We ran r2SCAN on LiScHf2N4 (I-4m2) and found that its volume is 11.2 Å³/atom.
When monoclinic Rb2FeGaO4 (Pc) is calculated with r2SCAN+U, the largest atomic moment is 3.77 μB, the magnetisation is 0.00 T and the lead of parallel spins over the best other order is -10 meV per magnetic atom.